[B3LYP-D4/C-PCM] intermediate in the aqueous cleavage of the Si-H bond of Si(OSiH3)2(SiH3)-H (a cluster model of silicon's native oxide) by water (helped by H3PO4), 3 further explicit waters, etchant at 1 mol/L, associative path; at this point: adduct: Si-H distance (bond to the leaving group) = 1.494 Å
[r²SCAN] a-GaZnO (Ga:Zn = 1:1), O atom (bonded to 2 Ga and 1 Zn; 3.12 Å from the defect) at an O vacancy holding two H (charge 0; as two H on metals; the missing O was bonded to 2 Ga and 1 Zn; nearest metals Ga at 1.7 Å, Ga at 2.0 Å, Zn at 2.4 Å, Zn at 3.0 Å and Zn at 3.3 Å) (remark: not checked against measurements; a learned potential made the glass; with the core hole its sign may differ): initial-state O 1s binding-energy shift (relative to its element's mean in the defect-free film) = 0.21 eV, initial-state O 1s binding-energy shift (relative to the same atom without the defect) = -0.06 eV
[r²SCAN ΔSCF on r²SCAN+rVV10 geometries] pristine monoclinic ZrO2(-111), C atom (bonded to 3 H and N; C-N 1.46 Å; one of 7 alike) of intact adsorbed Ti(NMe2)4, coverage 0.75 per nm² (remark: its lab check passed, but had no case like this): core-level C 1s binding energy (from the vacuum level of the adsorbate-free surface, calibrated to one measured line) = 290.31 eV
[r²SCAN] O at the Σ3 (112)[1-10] twin (coherent, symmetric tilt) in bcc W, interstitial, 1.36 solute atoms per nm²: shortest O-W distance = 2.03 Å, Bader charge of the O solute = -1.34 e, expansion normal to the boundary, relative to the clean one = 0.05 Å
[optB88-vdW on rev-vdW-DF2 geometries] unmodified nickel (111), ordered monolayer of the thiol C10H5F17S (R-SH → RS* + ½ H2, R = 1H,1H,2H,2H-perfluorodecyl), 2.75 molecules per nm², 1 per cell (remark: this kind of calculation missed its lab check; such changes were mostly too negative; noisy by about 0.05 eV): change in work function on coating = -0.02 eV
[HSE06 ΔSCF on r²SCAN geometries] cubic Y2O3 [Ia-3], Ca on Y's site next to Zr on Y's site, charge 0, on the Y site with 6 O at 2.28 Å and the Y site with 6 O at 2.25 to 2.33 Å, atom: O with 1 Zr at 2.06 Å, 2 Y at 2.28 to 2.37 Å and 1 Ca at 2.46 Å, 2.1 Å from the defect (remark: such values missed their lab check): core-level O 1s binding-energy shift (relative to the perfect crystal) = 0.17 eV
[PBE0-D3(BJ)//ωB97X-D3(BJ)] product-side complex in the gas-phase protolytic ligand exchange WBr4F + HF → WBr3F2 + HBr, doublet (remark: not checked against measurements; strong spin-orbit coupling is left out): enthalpy at 298 K relative to the separated reactants = -42.0 kJ/mol
[PBEsol ΔSCF on r²SCAN+rVV10 geometries] hydroxylated w-ZnO(0001) with a bridging OH coverage of 5.6 nm⁻², surface O atom (bonded to H and 2 Zn; accepting an H bond from O; 0.2 Å above the adsorbate-free surface's top heavy atom) beside the adsorbed product of the step O-ZnEt* + H2O2 → O-Zn(OEt)* + H2O (earlier: ZnEt2 binds at O-H and loses Et as C2H6), coverage 0.92 per nm² (remark: its lab check passed, but had no case like this; the slab has an unscreened polarization field; the slab's own field lowers the top's lines by roughly 0.2 eV against the substrate's; the product may have lower forms): core-level O 1s binding energy (from the vacuum level of the adsorbate-free surface, calibrated to one measured line) = 534.61 eV, core-level O 1s binding-energy shift (relative to the substrate's own line) = 1.09 eV
[harmonic transition-state theory on RPBE//rev-vdW-DF2] reaction Sc(acac)3* → Sc(acac)2* + acac* on Al/Sc-terminated Al3Sc(111) precovered with 6.9 H per nm², 2.03 nm² cell, acac: acetylacetonate (remark: the search may have missed a lower arrangement of the layer; DFT didn't follow the whole path; may be too fast, as any rise to the separated fragments isn't counted; the reactant is unbound in this method, so this means little): log10 of the forward rate constant in s⁻¹ (200 °C) = 5.9, log10 of the forward rate constant in s⁻¹ (300 °C) = 7.3, log10 of the forward rate constant in s⁻¹ (400 °C) = 8.3
[r²SCAN] cubic Sc2O3 [Ia-3], Mg on Sc's site next to interstitial H, in its lowest form at each charge (remark: not checked against measurements): relaxation volume (charge 0) = -0.1 Å³, slope of the formation energy with tensile biaxial strain in the (001) plane (charge 0, minimum over orientations) = -26 meV/%, slope of the formation energy with tensile biaxial strain in the (001) plane (charge 0, maximum over orientations) = 45 meV/%, slope of the formation energy with tensile strain under uniaxial stress along [110] (charge 0, minimum over orientations) = -16 meV/%, slope of the formation energy with tensile strain under uniaxial stress along [110] (charge 0, maximum over orientations) = 36 meV/%
[PBEsol] bare Ge(100), with buckled dimers (p(2×2)), band of the antisymmetric C-H stretch of CH2 bonded to C and N (the higher in wavenumber of 2 such; 2 modes per cell) at the reacting site after the step Hf(NEtMe)4 → Hf(NEtMe)3* + NEtMe*, 1.3 nm² cell (remark: not checked against measurements; another conformer than in r2SCAN+rVV10; the product may have lower forms; rough, from few k-points): infrared intensity (per cell, summed over both in-plane directions) = 6.3 km/mol
[r²SCAN] O vacancy close to the Ge(110)/GeO2 interface, 0.3 Å into the amorphous GeO2 from interface 1, at a site bonded to 2 Ge (remark: one site in one model; one charge is only metastable; a charge may be bound only by the small cell; the same calculation in HSE06 missed its lab check): transition level above valence band of Ge (0/-2) = 0.76 eV
[LDA] Zr-doped rocksalt Zn0.67Mg0.33O with Zr on 4.17% of cation sites and charge-compensating cation vacancies on 4.17%, stress-free, one quasi-random Zn28Mg16Zr2O48 cell (remark: not checked against measurements): lattice constant a = 4.215 Å
[HSE06 on r²SCAN geometries] a-InZnO (In:Zn = 1:3), In atom (with a share of the trapped electrons; neighbours O at 2.16, 2.19 and 2.40 Å; H at 2.00 Å; nearest metal In at 2.84 Å; 1.63 Å from the defect) at an O vacancy holding one H (charge -1; as H on metal; the missing O was bonded to 3 In and 1 Zn; nearest metals In at 1.6 Å, In at 2.0 Å, Zn at 2.3 Å, In at 2.7 Å and In at 3.6 Å) (remark: such values missed their lab check, which had only other elements; a learned potential made the glass; it may ionize in a larger cell; metals trap two of the electrons, and in HSE06 such forms are almost never as stable as charge +1): quadrupole coupling C_Q of ¹¹⁵In = -300 MHz, field-gradient asymmetry η = 0.82
[dielectric-dependent r²SCAN hybrid on r²SCAN geometries] GaSb [F-43m], Ga vacancy at the Sb core of the 90° Shockley partial, Burgers vector 1/6⟨112⟩, line along ⟨110⟩, glide plane (111), core structure: glide set, with the double-period reconstruction, one defect per 17.3 Å of line (remark: the same calculation in r2SCAN missed its lab check in Si; includes the potential of a charged line, which depends on the cell; an electronic state is unsure): binding energy to the dislocation (positive if they attract, charge -3) = 1.60 eV
[r²SCAN on HSE06 geometries] theta-aluminum(III) oxide, V_{O}-H_{i}, charge 0, spin 1/2, on the O site with 3 Al at a mean 1.79 Å, about Cs symmetry, nucleus: Al with 1 H at 1.72 Å and 5 O at 1.85 to 2.01 Å, 3.37 Å from the atom with the most spin (remark: this charge is never the stable one; the sign means little, as η is near 1): quadrupole coupling eQVzz/h of ²⁷Al = 4.56 MHz